WC gives a thin (110)-oriented layer of AuMgSr2 (around 8 Å in thickness, indices relative to the ordered structure's axes) (remark: doubtful) a mean density of states in a window of roughly ±0.2 eV centred on EF of 0.903 states/eV per atom. DFT (r2SCAN) predicts that B2 RuHf(110) surface (thickness t = 4.5 Å) has a mean density of states in a window of roughly ±0.2 eV centred on EF of 0.633 states/eV per atom. hybrid DFT (HSE06) gives Ga2Zn2Au5(110) surface [C2/m, No. 12] (thickness t = 7.8 Å) a mean density of states in a window of roughly ±0.2 eV centred on EF of 0.277 states/eV per atom. hybrid DFT (HSE06) predicts that Al4RhLa2Ge2(100) surface [I4/mmm, No. 139] (thickness t = 4.3 Å) has a mean density of states in a window of roughly ±0.2 eV centred on EF of 0.306 states/eV per atom. hybrid DFT (HSE06) predicts that the (100) surface of CaIr2GaSi [P4/nmm] (8.2 Å film) has a mean density of states in a window of roughly ±0.2 eV centred on EF of 0.303 states/eV per atom. DFT (PBEsol) gives LaSc2Al3 [P4/mmm] a mean density of states in a window of roughly ±0.2 eV centred on EF of 0.511 states/eV per atom, a Hill shear modulus of 39.02 GPa, a Young's modulus (Voigt–Reuss–Hill average) of 98.60 GPa, a stiffness matrix element C11 of 84.37 GPa, a stiffness matrix element C12 of 59.76 GPa and a stiffness matrix element C13 of 60.19 GPa. DFT (LDA) gives a sheet of NbSn2S6 [P-31m] (2 layers) a mean density of states in a window of roughly ±0.2 eV centred on EF of 0.206 states/eV per atom. DFT (LDA) gives the (100) surface of CaCu2Al2 [P4/nmm] (8.3 Å film) (remark: doubtful) a mean density of states in a window of roughly ±0.2 eV centred on EF of 0.544 states/eV per atom. DFT (LDA) predicts that a freestanding sheet of Pt2SnTaSe8 [Pm, No. 6] (layer count 1) has a mean density of states in a window of roughly ±0.2 eV centred on EF of 0.289 states/eV per atom. hybrid DFT (HSE06) predicts that WTaSi4(101) surface [P4/mmm, No. 123] (thickness t = 12.0 Å) has a mean density of states in a window of roughly ±0.2 eV centred on EF of 0.325 states/eV per atom. r²SCAN+SOC gives InAgAu2(100) surface [I-4m2, No. 119] (thickness t = 8.2 Å) (remark: doubtful) a mean density of states in a window of roughly ±0.2 eV centred on EF of 0.360 states/eV per atom. DFT (PBEsol) predicts that Ti6C5(110) surface [C2/m, No. 12] (thickness t = 13.1 Å) has a mean density of states in a window of roughly ±0.2 eV centred on EF of 0.419 states/eV per atom. HISS gives a thin (100)-oriented layer of Ni2Hf2Mg (about 7 Å thick, orientation given in the ordered crystal's axes, with titanium in place of the outermost hafnium) a mean density of states in a window of roughly ±0.2 eV centred on EF of 0.387 states/eV per atom, a spin polarisation of the electronic states near the Fermi level of 34.16 % and a largest local spin magnetic moment μ_spin of 1.029 μ_B. rVV10 gives the (100) surface of NpPd2Si2 [I4/mmm] (6.0 Å film) (remark: not the ground state) a mean density of states in a window of roughly ±0.2 eV centred on EF of 0.875 states/eV per atom, a spin polarisation of the electronic states near the Fermi level of 26.03 % and a largest local spin magnetic moment μ_spin of 3.771 μ_B. DFT (r2SCAN) predicts that Al6Ir5(001) surface [Immm, No. 71] (thickness t = 19.0 Å) has a mean density of states in a window of roughly ±0.2 eV centred on EF of 0.271 states/eV per atom. hybrid DFT (HSE06) gives Zn6AgPt5(010) surface [Cmmm, No. 65] (thickness t = 6.0 Å) a mean density of states in a window of roughly ±0.2 eV centred on EF of 0.234 states/eV per atom.